First-principles data

crystal & space group & case & functional & result \\
\hline
cubic bismuth monotelluride & #225 & - & WC+SOC & near-Fermi-level density of states (DOS, window half-width ≈ 0.2 eV) 0.561 states/eV per atom \\
tetragonal TaMoCo₄Al₂ & #123 & +0.75% biaxial strain in the (001) plane & r²SCAN & near-Fermi-level density of states (DOS, window half-width ≈ 0.2 eV) 0.302 states/eV per atom; spin polarization near E_F 93.91 %; maximum site-projected spin moment 1.249 μB \\